First-principles data

A surface Ga atom (bonded to 3 O, and to S of the adsorbate; 0.1 Å below the adsorbate-free surface's top heavy atom) beside intact adsorbed EtSH on bare β-Ga2O3 (010) surface (0.73 nm⁻² coverage) was studied in PBEsol ΔSCF on r2SCAN+rVV10 geometries (remark: its lab check passed, but had no case like this; the surface is metastable, as it has a lower form; at best metastable, as a reacted form is lower), where its Ga 2p3/2 core-level shift with respect to the substrate line equals -0.12 eV.

Within PBEsol ΔSCF on r2SCAN+rVV10 geometries, a Ga atom (in C2H6Ga; bonded to 2 C, and to 4 Ta of the surface) of the adsorbed product of the step GaMe3 → GaMe2* + Me* on pristine tantalum (110) substrate (0.81 nm⁻² coverage) (remark: not checked against measurements; the product may have lower forms) is found to have a work-function-corrected Ga 2p3/2 core-level shift relative to Ga bonded to 3 C in gaseous GaMe3 (adsorbate-free surface Φ added) of -2.04 eV.

Within PBEsol ΔSCF on r2SCAN+rVV10 geometries, a Ga atom (bonded to 3 C, and to N of the surface) of intact adsorbed GaEt3 on structurally distorted (100)-oriented cubic TaN with a bare surface (0.65 nm⁻² coverage) (remark: not checked against measurements; the thin slab distorts; the surface is metastable, as it has a lower form; the slab is probably too thin, so it may be 0.4 eV off) is found to have a ΔBE Ga 2p3/2 + φ (ref. Ga bonded to 3 C in gaseous GaEt3, φ of the adsorbate-free surface) of -2.28 eV.

Within r2SCAN ΔSCF on r2SCAN+rVV10 geometries, a surface Ga atom (bonded to 3 As, and to F of the adsorbate; 2.4 Å below the adsorbate-free surface's top heavy atom) beside reacted ClF3 (split into Cl (on As), F (on As) and 2 × F (on Ga)) on pristine GaAs(110) (0.74 nm⁻² coverage) (remark: its lab check passed, but had no case like this; other products may be lower) is found to have a Ga 2p3/2 core-level shift with respect to the substrate line of 0.50 eV, a Ga 2p3/2 CLS in the initial-state approximation, relative to the substrate peak of 0.15 eV and a Ga 2p3/2 core-level shift from the substrate line (final-state part only) of 0.35 eV.

Within HSE06 ΔSCF on r2SCAN+rVV10 geometries, a surface Ga atom (bonded to 3 N, and to O of the adsorbate; 1.8 Å below the adsorbate-free surface's top heavy atom) beside reacted atomic O (turned into H2NO (with NH2 from the slab, on Ga)) on GaN(10-10) fully covered with Ga-NH2 and N-H groups (one NH2 per top Ga, one H per top N) (1.01 nm⁻² coverage) (remark: its lab check passed, but had no case like this; other products may be lower) is found to have a Ga 2p3/2 core-level shift with respect to the substrate line of 0.20 eV.

Within r2SCAN ΔSCF on r2SCAN+rVV10 geometries, a Ga atom (in C2H5Ga; bonded to C, and to 3 O of the surface) of the adsorbed product of the step O-H* + O-GaEt2* → (O)2GaEt* + C2H6 (earlier: GaEt3 binds at O-H and loses Et as C2H6) on α-Al2O3 (0001) (hydroxylated, bridging OH: 15.3 nm⁻²) (0.73 nm⁻² coverage) (remark: not checked against measurements; the product may have lower forms) is found to have a shift in Ga 2p3/2 binding energy from Ga bonded to 3 C in gas-phase GaEt3 of -1.77 eV, an initial-state part of the Ga 2p3/2 shift (relative to Ga bonded to 3 C in gaseous GaEt3) of -1.37 eV and a final-state (screening) part of the Ga 2p3/2 shift (relative to Ga bonded to 3 C in gaseous GaEt3) of -0.40 eV.

Within r2SCAN ΔSCF on r2SCAN+rVV10 geometries, a surface Ga atom (bonded to 4 O; 1.7 Å below the adsorbate-free surface's top heavy atom) beside the adsorbed product of the step O-In(acac)2* + H2O → O-In(OH)(acac)* + Hacac (earlier: In(acac)3 binds at O-H and loses acac as Hacac) on amorphous InGaZnO4 with 6.9 OH per nm² (coverage 0.86 per nm²) (remark: its lab check passed, but had no case like this; one small patch, and a learned potential made the glass; the surface is metastable, as it has a lower form; the product may have lower forms) is found to have a Ga 2p3/2 core-level shift with respect to the substrate line of -0.17 eV, a Ga 2p3/2 CLS in the initial-state approximation, relative to the substrate peak of -0.44 eV and a Ga 2p3/2 core-level shift from the substrate line (final-state part only) of 0.27 eV.